First-principles data

When trigonal HgBiAs (P3m1) is calculated with r²SCAN+rVV10, the bulk elastic modulus is 29 GPa.

We ran r²SCAN+rVV10 on tetragonal AgIn3P2Se2 (P-4m2) and found that its bulk elastic modulus is 61 GPa.

We ran r²SCAN+rVV10 on orthorhombic SrPd2In (Pna2_1) and found that its bulk elastic modulus is 82 GPa.

When hexagonal CoAl6Sn2 (P-62m) is calculated with PBEsol, the bulk elastic modulus is 78 GPa.

We ran r2SCAN on Eu2Ti2O7 pyrochlore and found that its bulk elastic modulus is 191 GPa.

We ran r2SCAN on monoclinic Ni3PdGe4 (P2_1/m) and found that its bulk elastic modulus is 146 GPa.

When ThTaC2 (R-3m) is calculated with r2SCAN, the bulk elastic modulus is 218 GPa.

We ran r²SCAN+rVV10 on SrIBr (Pnma) and found that its bulk elastic modulus is 33 GPa.